Calculated properties

Within r2SCAN, PdCrTeO6 (space group #102) is found to have an avg. Bader charge (Pd) of 1.39 e, an avg. Bader charge (Cr) of 1.93 e, an avg. Bader charge (Te) of 3.38 e and an avg. Bader charge (O) of -1.12 e.
Within r2SCAN, calcium hafnium nitride (CaHf4N6) (space group #63) is found to have an avg. Bader charge (Ca) of 1.50 e, an avg. Bader charge (Hf) of 2.36 e and an avg. Bader charge (N) of -1.82 e.
Within r2SCAN+rVV10, thallium calcium uranium selenide (Tl3Ca2USe6) (space group #12) is found to have an avg. Bader charge (Tl) of 0.56 e, an avg. Bader charge (Ca) of 1.49 e, an avg. Bader charge (U) of 1.99 e and an avg. Bader charge (Se) of -1.11 e.
Within r2SCAN+rVV10, sodium lithium thorium telluride (Na3LiTh2Te6) (space group #12) is found to have an avg. Bader charge (Na) of 0.85 e, an avg. Bader charge (Li) of 0.91 e, an avg. Bader charge (Th) of 2.07 e and an avg. Bader charge (Te) of -1.27 e.
Within r2SCAN+U, Na2CoSi4O10 (space group #2) is found to have an avg. Bader charge (Na) of 0.90 e, an avg. Bader charge (Co) of 1.43 e, an avg. Bader charge (Si) of 3.33 e and an avg. Bader charge (O) of -1.66 e.
Within r2SCAN+U, BiCuO(AsO4) (space group #2) is found to have an avg. Bader charge (Bi) of 1.98 e, an avg. Bader charge (Cu) of 1.29 e, an avg. Bader charge (As) of 2.82 e and an avg. Bader charge (O) of -1.22 e.
the Sc-Pt-Ag compound Sc2Pt9Ag (space group #123) was studied in r2SCAN, where its avg. Bader charge (Sc) equals 1.72 e, its avg. Bader charge (Pt) equals -0.42 e and its avg. Bader charge (Ag) equals 0.31 e.
Within r2SCAN, gold iridium sulfide (AuIrS2) (space group #194) is found to have an avg. Bader charge (Au) of 0.15 e, an avg. Bader charge (Ir) of 0.62 e and an avg. Bader charge (S) of -0.39 e.
the Co-Pd-Ga compound Co2PdGa3 (space group #123) was studied in r2SCAN, where its avg. Bader charge (Co) equals -0.30 e, its avg. Bader charge (Pd) equals -0.55 e and its avg. Bader charge (Ga) equals 0.39 e.
Within r2SCAN+rVV10, mercury gold selenide (HgAu2Se2) (space group #12) is found to have an avg. Bader charge (Hg) of 0.39 e, an avg. Bader charge (Au) of -0.02 e and an avg. Bader charge (Se) of -0.17 e.
scandium cobalt gallium carbide (ScCo2GaC) (space group #63) was studied in r2SCAN, where its avg. Bader charge (Sc) equals 1.74 e, its avg. Bader charge (Co) equals -0.16 e, its avg. Bader charge (Ga) equals -0.14 e and its avg. Bader charge (C) equals -1.29 e.
the Sr-Cu compound SrCu (space group #62) was studied in r2SCAN, where its avg. Bader charge (Sr) equals 1.21 e and its avg. Bader charge (Cu) equals -1.21 e.
Within r2SCAN, the Sc-Pd-Au compound Sc2Pd5Au5 (space group #12) is found to have an avg. Bader charge (Sc) of 1.71 e, an avg. Bader charge (Pd) of -0.30 e and an avg. Bader charge (Au) of -0.38 e.
calcium zirconium nickel arsenide (CaZrNi2As2) (space group #194) was studied in r2SCAN, where its avg. Bader charge (Ca) equals 1.42 e, its avg. Bader charge (Zr) equals 1.71 e, its avg. Bader charge (Ni) equals -0.48 e and its avg. Bader charge (As) equals -1.09 e.
the Ba-Mg-Zn-Ga compound BaMgZn2Ga (space group #44) was studied in r2SCAN, where its avg. Bader charge (Ba) equals 1.19 e, its avg. Bader charge (Mg) equals 1.34 e, its avg. Bader charge (Zn) equals -0.66 e and its avg. Bader charge (Ga) equals -1.22 e.
the La-In-Ga compound La3In4Ga2 (space group #12) was studied in r2SCAN, where its avg. Bader charge (La) equals 1.44 e, its avg. Bader charge (In) equals -0.71 e and its avg. Bader charge (Ga) equals -0.75 e.
Within r2SCAN, the Sc-Co-Sn compound Sc2CoSn2 (space group #72) is found to have an avg. Bader charge (Sc) of 1.47 e, an avg. Bader charge (Co) of -0.94 e and an avg. Bader charge (Sn) of -1.00 e.
the Sr-Pt-Ga-Al compound Sr2PtGa3Al4 (space group #115) was studied in r2SCAN, where its avg. Bader charge (Sr) equals 1.35 e, its avg. Bader charge (Pt) equals -2.43 e, its avg. Bader charge (Ga) equals -1.62 e and its avg. Bader charge (Al) equals 1.15 e.
Within r2SCAN+U+rVV10, indium chromium iodide (InCrI6) (space group #5) is found to have an avg. Bader charge (In) of 1.22 e, an avg. Bader charge (Cr) of 1.26 e and an avg. Bader charge (I) of -0.41 e.
barium palladium copper antimonide (BaPdCuSb2) (space group #129) was studied in r2SCAN, where its avg. Bader charge (Ba) equals 1.29 e, its avg. Bader charge (Pd) equals -0.67 e, its avg. Bader charge (Cu) equals -0.05 e and its avg. Bader charge (Sb) equals -0.29 e.
the V-Mn-Ru-Ga compound VMnRuGa (space group #99) was studied in r2SCAN, where its avg. Bader charge (V) equals 0.90 e, its avg. Bader charge (Mn) equals 0.05 e, its avg. Bader charge (Ru) equals -0.96 e and its avg. Bader charge (Ga) equals 0.02 e.
barium mercury gallium chloride (BaHgGa2Cl8) (space group #148) was studied in r2SCAN+rVV10, where its avg. Bader charge (Ba) equals 1.66 e, its avg. Bader charge (Hg) equals 0.02 e, its avg. Bader charge (Ga) equals 1.66 e and its avg. Bader charge (Cl) equals -0.63 e.
V8Al4CN3 (space group P-3m1) was studied in r2SCAN, where its avg. Bader charge (V) equals 0.96 e, its avg. Bader charge (Al) equals -0.21 e, its avg. Bader charge (C) equals -1.75 e and its avg. Bader charge (N) equals -1.70 e.
the Ba-Sr compound BaSr17 (space group #12) was studied in r2SCAN, where its avg. Bader charge (Ba) equals 0.36 e.
the Ag-Al compound AgAl6 (space group #2) was studied in r2SCAN, where its avg. Bader charge (Ag) equals -1.11 e and its avg. Bader charge (Al) equals 0.18 e.
C9H11N3O2S (space group #2) was studied in r2SCAN+rVV10, where its avg. Bader charge (C) equals 0.34 e, its avg. Bader charge (H) equals 0.22 e, its avg. Bader charge (O) equals -1.18 e, its avg. Bader charge (N) equals -0.99 e and its avg. Bader charge (S) equals -0.16 e.
the Ca-Pd-Pb compound CaPdPb (space group #62) was studied in r2SCAN, where its avg. Bader charge (Ca) equals 1.40 e, its avg. Bader charge (Pd) equals -1.03 e and its avg. Bader charge (Pb) equals -0.37 e.
Within r2SCAN, TiFeRhPt (space group I-4m2) is found to have an avg. Bader charge (Ti) of 1.55 e, an avg. Bader charge (Fe) of 0.47 e, an avg. Bader charge (Rh) of -0.75 e and an avg. Bader charge (Pt) of -1.27 e.
Within r2SCAN+rVV10, La4TeS3 (space group #194) is found to have an avg. Bader charge (La) of 1.54 e, an avg. Bader charge (Te) of -1.35 e and an avg. Bader charge (S) of -1.60 e.
Co4GeN (space group C2/c) was studied in r2SCAN, where its avg. Bader charge (Co) equals 0.32 e, its avg. Bader charge (Ge) equals -0.01 e and its avg. Bader charge (N) equals -1.27 e.
bismuth zinc tantalum oxide (Bi3Zn2Ta3O14) (space group #166) was studied in r2SCAN, where its avg. Bader charge (Bi) equals 2.03 e, its avg. Bader charge (Zn) equals 1.38 e, its avg. Bader charge (Ta) equals 3.05 e and its avg. Bader charge (O) equals -1.29 e.
Within r2SCAN+rVV10, KLi(NH2)2 (space group #62) is found to have an avg. Bader charge (K) of 0.83 e, an avg. Bader charge (Li) of 0.88 e, an avg. Bader charge (N) of -1.43 e and an avg. Bader charge (H) of 0.29 e.